Computed values

Within PBEsol, Si: silicon with 1 F and 1 Sn added, and 3 Si removed, in charge state −1, structure 0fb95c is found to have an energy relative to the initial configuration of -1.44 eV.
HfO2: monoclinic HfO2 with 1 C and 2 N added, and 2 O removed, structure 6177f2 was studied in PBEsol, where its energy relative to the initial configuration equals -4.52 eV.
MoS2: monolayer MoS2 with 1 Mo, 1 O and 2 H added, structure c6f761 was studied in PBEsol, where its energy relative to the initial configuration equals -2.23 eV.
Within r²SCAN, ZrO2: monoclinic ZrO2 with 1 Cl, 1 Nb and 1 O added, and 1 Zr removed, structure 759681 is found to have an energy relative to the initial configuration of -0.05 eV.